Calculated properties

Q: What does rev-vdW-DF2//r²SCAN+rVV10 give for the reaction S(g) → S(surface) on aluminum (111) surface, bare before adsorption, with 7.3 × 10¹⁴ S atoms/cm² adsorbed (0.83 nm² cell) (remark: r2SCAN+rVV10 missed its lab check; a rebuilt layer, which a real surface needn't reach)?
A: The mean reaction energy (from zero up to this coverage) is -4.96 eV.

Task: estimate the RPBE//r²SCAN+rVV10 result for the reaction NH3(g) → N(surface) + 3/2 H2(g) on iridium (111) surface, bare before adsorption, with 15.7 × 10¹⁴ N atoms/cm² adsorbed (0.76 nm² cell) (remark: r2SCAN+rVV10 missed its lab check; a rebuilt layer, which a real surface needn't reach).
Answer: mean reaction energy (from zero up to this coverage) 1.96 eV

Task: estimate the r²SCAN+rVV10 result for the reaction 1/2 H2(g) → H(surface) on InP (110) surface, bare before adsorption, with 5.4 × 10¹⁴ H atoms/cm² adsorbed (1.47 nm² cell) (remark: this method missed its lab check on metals).
Answer: mean reaction energy (from zero up to this coverage) -0.21 eV and mean reaction energy (from 4.1 per nm² up to this coverage) -0.21 eV

Q: What does r²SCAN+rVV10 give for the reaction F(g) → F(surface) on TiN(111), with a full layer of O in the places of the next N, after adsorbing 12.9 F per nm² (0.93 nm² cell) (remark: not checked against measurements; a rebuilt layer, which a real surface needn't reach)?
A: The mean reaction energy (from zero up to this coverage) is -4.55 eV.